Computed values

BaY2O4 (barium yttrium oxide) [No. 227], neutral yttrium interstitial, 28-atom cell by r2SCAN meta-GGA => calculated E_LUMO − E_HOMO 0.000 eV
Ca4MoW2SeO16 [No. 3] by HSE12s (remark: doubtful: it includes the strain energy of another functional's geometry) => mixing energy relative to Ca2MoWO8 and Ca2WSeO8 in the P2/c structure 0.051 meV atom⁻¹
Ba3SnN (barium tin nitride) [No. 194] by rev-vdW-DF2 (remark: doubtful: it includes the strain energy of another functional's geometry) => formation enthalpy -0.7 eV/atom
Mo2V2S5Se3 [Pm], neutral Se-on-Mo antisite (next to 6 S), 24-atom cell, from the pure elements by HSE06+D3(BJ) (remark: doubtful: it includes the strain energy of another functional's geometry) => E_form 4.9 eV
brownmillerite Sr2In2O5 [Ima2], K substituting for Sr, 12.5% K by vdW-DF-cx (remark: doubtful: the moment doesn't fit the electron count, so bands are partly filled on this k-mesh) => calculated maximum bandgap in the neighbourhood of the Fermi energy 1.299 eV, calculated E_LUMO − E_HOMO 0.000 eV
Ag3Al intermetallic [No. 12], (100) slab, 6.0 Å film by HSE06 hybrid DFT => electron work function 4.2 eV
2H-WS2 [No. 194], zirconium replacing tungsten, 1 in 8 by rVV10 => energy of substitution -0.7 eV
ordered AgAl0.5Ga0.5Te2 [No. 7] by r2SCAN meta-GGA => electronic density of states near the Fermi level (within about 0.4 eV) 0.084 states/eV per atom, mixing energy relative to AgAlTe2 and AgGaTe2 in the Pmn21 structure 0.018 meV atom⁻¹
Mg2GaSbN4 [No. 26] by PET-OMAD-S+D3(BJ) (machine-learned potential) => isotropic shear modulus μ (Hill approximation) 63.18 GPa, isotropic Young's modulus in the Voigt–Reuss–Hill (VRH) scheme 164.2 GPa, Poisson's ratio νH in the Hill approximation 0.299, polycrystalline P-wave velocity 6.746 km s⁻¹, aggregate shear-wave velocity VS 3.611 km s⁻¹, θD from the mean sound velocity 514.9 K
As2Se3 [P-3m1] by DFT-LDA => calculated direct gap Eg,dir 0.273 eV; vs measured: As2Se3 (phase not stated): smallest direct gap = 2.2 eV (single crystal, optical absorption and photoconduction)
Ca4Ag3Ge (calcium silver germanide) [No. 166], silicon replacing germanium, 1 in 4 by r²SCAN+SOC => electronic density of states near the Fermi level (within about 0.4 eV) 0.416 states/eV per atom
Nb4GaTe6Se2 [Imm2] by r²SCAN+SOC => electronic density of states near the Fermi level (within about 0.4 eV) 0.415 states/eV per atom
(010) InGeTe3 surface [No. 11], 10.6 Å film by SOGGA => electronic density of states near the Fermi level (within about 0.2 eV) 0.404 states/eV per atom
RbZnP (rubidium zinc phosphide) [No. 194] by HSE06 hybrid DFT => calculated E_gap 1.4 eV
V5Co [Cmmm] by HSE06 hybrid DFT (remark: doubtful: it includes the strain energy of another functional's geometry) => formation enthalpy 0.0 eV/atom
Pd13Si2 (palladium silicide) [No. 2], germanium replacing silicon, 1 in 4 by r2SCAN meta-GGA => electronic density of states near the Fermi level (within about 0.4 eV) 0.792 states/eV per atom